Calculated properties

Q: What does PBEsol give for CoNi7 (space group Fm-3m)?
A: The ΔEf is 0.0 eV atom⁻¹.

Q: What does r²SCAN give for tetragonal PbLi₂GeS₄ (space group I4̄2m)?
A: The ΔEf is -1.0 eV atom⁻¹.

Task: estimate the r²SCAN result for tetragonal LaCaSe₂ (space group P4/mmm).
Answer: ΔEf -2.2 eV atom⁻¹

Q: What does PBEsol give for Ti4Ga2CN (space group P-3m1)?
A: The ΔEf is -1.1 eV atom⁻¹.

Q: What does r²SCAN give for tetragonal SnInAgS₄ (space group I4̄)?
A: The ΔEf is -0.5 eV atom⁻¹.

Task: estimate the HSE06 result for monoclinic Al₃BN₂As₂ (space group Cm).
Answer: ΔEf -0.6 eV atom⁻¹

Q: What does r²SCAN give for orthorhombic PInO₃ (space group Cmc2₁)?
A: The ΔEf is -1.9 eV atom⁻¹.

Task: estimate the WC result for RbKCl2F2 (space group Cmcm) (remark: doubtful: it includes the strain energy of another functional's geometry).
Answer: ΔEf -2.0 eV atom⁻¹

Q: What does PBEsol give for CaAg2In (space group P4/mmm)?
A: The ΔEf is -0.2 eV atom⁻¹.

Q: What does MACE-MPA-0 (machine-learned potential) give for ZrZnCu (space group P-6m2)?
A: The ΔEf is -0.2 eV atom⁻¹.

Task: estimate the PET-OMAD-S (machine-learned potential) result for rhombohedral AlGaAu₃Sb₅ (space group R3m).
Answer: ΔEf 0.1 eV atom⁻¹

Task: estimate the rMS-RPBEl result for tetragonal PdMoNb (space group P4/nmm).
Answer: ΔEf -0.2 eV atom⁻¹

Task: estimate the vdW-DF2 result for hexagonal AlGaS₂ (space group P6̄m2).
Answer: ΔEf -1.0 eV atom⁻¹

Task: estimate the PET-OMat-S (machine-learned potential) result for orthorhombic Cd₂ZnSe₃ (space group I2₁2₁2₁).
Answer: ΔEf -0.5 eV atom⁻¹

Task: estimate the r²SCAN result for cubic Cu₄ZrMg (space group F4̄3m).
Answer: ΔEf -0.2 eV atom⁻¹

Q: What does LAK give for Ti4GeC2Sb (space group P-6m2) (remark: doubtful: it includes the strain energy of another functional's geometry)?
A: The ΔEf is -0.7 eV atom⁻¹.